Simulation summary

Calculations on a gain peak (mostly the scissor of CH2 bonded to two C) in the infrared difference spectrum (after less before, reacting groups only, field normal to the surface, 20 cm-1 line width) of the step O-H* + Ru(EtCp)(dmpd) → O-Ru(EtCp)* + Hdmpd (dmpd = 2,4-dimethylpentadienyl) on hydroxylated (-111) surface of monoclinic HfO2 with 2.3 terminal OH/nm² and 2.3 bridging OH/nm² (1.3 nm² per periodic cell) with r²SCAN+rVV10 (remark: not checked against measurements; the product may have lower forms) yield an infrared intensity gained (per cell, as that of one line of the same height) of 1.1 km/mol.
Calculations on a gain peak (mostly the rock of CH3 bonded to N; the 4th highest in wavenumber of 4 such) in the infrared difference spectrum (after less before, reacting groups only, field normal to the surface, 20 cm-1 line width) of the step SiMe2(NMe2)2 → SiMe2(NMe2)* + NMe2* on bare α-Al2O3(0001) (1.4 nm² cell) with r²SCAN+rVV10 (remark: not checked against measurements; other bonds also changed, which the equation doesn't show; the product may have lower forms) yield an infrared intensity gained (per cell, as that of one line of the same height) of 2.5 km/mol.
Calculations on a gain peak (mostly the C-C stretch of CH bonded to two C and Pt; the highest in wavenumber of 3 such) in the infrared difference spectrum (after less before, reacting groups only, field normal to the surface, 20 cm-1 line width) of the step Pt(MeCp)Me3 → Pt(MeCp)Me2* + Me* on Ru(0001), with a quarter layer of O in hcp hollows (2×2) (1.0 nm² cell) with r²SCAN+rVV10 (remark: not checked against measurements; the product may have lower forms) yield an infrared intensity gained (per cell, as that of one line of the same height) of 12 km/mol.
With r²SCAN+rVV10, we obtain for a gain peak (mostly the antisymmetric deformation of CH3 bonded to C) in the infrared difference spectrum (after less before, reacting groups only, field normal to the surface, 20 cm-1 line width) of the step EtSH → SEt* + H* (EtSH dissociates at a bond to H) on Mo(110) (clean) (1.1 nm² per periodic cell) (remark: not checked against measurements; the product may have lower forms) an infrared intensity gained (per cell, as that of one line of the same height) of 3.3 km/mol.
With r²SCAN+rVV10, we obtain for a gain peak (mostly the O-H stretch of OH bonded to Hf and Si; the higher in wavenumber of 2 such) in the infrared difference spectrum (after less before, reacting groups only, field normal to the surface, 20 cm-1 line width) of the step O-H* + HfCl4 → O-HfCl3* + HCl on OH–Si(111) with one OH on every atop site (1.2 nm² per periodic cell) (remark: not checked against measurements; an idealized termination; the product may have lower forms) an infrared intensity gained (per cell, as that of one line of the same height) of 17 km/mol.
Calculations on a gain peak (mostly the O-H stretch of hydrogen-bonded OH bonded to Si; the highest in wavenumber of 3 such) in the infrared difference spectrum (after less before, reacting groups only, field normal to the surface, 20 cm-1 line width) of the step O-H* + HfCl4 → O-HfCl3* + HCl on 4H-SiC(0001), with one OH on each top Si atom (1.0 nm² cell) with r²SCAN+rVV10 (remark: not checked against measurements; an idealized termination; the product may have lower forms) yield an infrared intensity gained (per cell, as that of one line of the same height) of 17 km/mol.
With r²SCAN+rVV10, we obtain for a gain peak (mostly the antisymmetric deformation of CH3 bonded to N) in the infrared difference spectrum (after less before, reacting groups only, field normal to the surface, 20 cm-1 line width) of the step O-H* + HfCp(NMe2)3 → O-Hf(NMe2)3* + CpH on hydroxylated (101) face of α-cristobalite SiO2 with 4.9 OH nm⁻² present as single silanols (1.6 nm² per periodic cell) (remark: not checked against measurements; the product may have lower forms) an infrared intensity gained (per cell, as that of one line of the same height) of 15 km/mol.
With r²SCAN+rVV10, we obtain for a gain peak (mostly the symmetric C-H stretch of CH3 bonded to Si; the lower in wavenumber of 2 such) in the infrared difference spectrum (after less before, reacting groups only, field normal to the surface, 20 cm-1 line width) of the step O-H* + SiMe3(NMe2) → O-SiMe3* + HNMe2 on Si0.5Ge0.5(100) with OH at each dimer's Si site and H at its Ge site, arranged on alternate sides of the dimer row (1.2 nm² per periodic cell) (remark: not checked against measurements; one random arrangement of the alloy; the product may have lower forms) an infrared intensity gained (per cell, as that of one line of the same height) of 1.2 km/mol.
With r²SCAN+rVV10, we obtain for a gain peak (mostly the scissor of NH2 bonded to two Rh) in the infrared difference spectrum (after less before, reacting groups only, field normal to the surface, 20 cm-1 line width) of the step N2H4 → NH2* + NH2* (N2H4 dissociates at its N-N bond) on Rh(111) (clean) (1.0 nm² per periodic cell) (remark: not checked against measurements; the product may have lower forms) an infrared intensity gained (per cell, as that of one line of the same height) of 52 km/mol.
With r²SCAN+rVV10, we obtain for a gain peak (mostly the bend of NH bonded to two Si) in the infrared difference spectrum (after less before, reacting groups only, field normal to the surface, 20 cm-1 line width) of the step N-H* + SiPh(OMe)3 → N-SiPh(OMe)2* + MeOH on β-Si3N4(0001) with 6.0 NH2 and 6.0 NH per nm² (1.5 nm² cell) (remark: not checked against measurements; the product may have lower forms) an infrared intensity gained (per cell, as that of one line of the same height) of 99 km/mol.
With r²SCAN+rVV10, we obtain for a gain peak (mostly the rock of CH3 bonded to N) in the infrared difference spectrum (after less before, reacting groups only, field normal to the surface, 20 cm-1 line width) of the step SiMe3(NMe2) → SiMe3* + NMe2* on bare Cu(110) (1.1 nm² cell) (remark: not checked against measurements; the product may have lower forms) an infrared intensity gained (per cell, as that of one line of the same height) of 1.1 km/mol.
Calculations on a gain peak (mostly the symmetric C-H stretch of CH3 bonded to Si) in the infrared difference spectrum (after less before, reacting groups only, field normal to the surface, 20 cm-1 line width) of the step O-H* + SiMe3(NMe2) → O-SiMe3* + HNMe2 on TiN(111), with a full layer of O in the places of the next N, and H on one O in three (0.9 nm² cell) with r²SCAN+rVV10 (remark: not checked against measurements; an idealized termination; the product may have lower forms) yield an infrared intensity gained (per cell, as that of one line of the same height) of 27 km/mol.